Computed values

[LAK on r2SCAN geometries] amorphous InGaZnO4 (a-InGaZnO4), O atom (bonded to 3 In; 3.10 Å from the defect) at an O vacancy holding one H (charge -1; as H on metal; the missing O was bonded to 3 In and 1 Zn; nearest metals In at 2.1 Å, Zn at 2.3 Å, In at 2.5 Å, In at 2.8 Å and Ga at 3.0 Å) (remark: such values missed their lab check; a learned potential made the glass; it may ionize in a larger cell; metals trap two of the electrons, and in HSE06 such forms are almost never as stable as charge +1; includes a lasting rearrangement of the glass): ¹⁷O quadrupole coupling C_Q (eQV_zz/h) = 5.66 MHz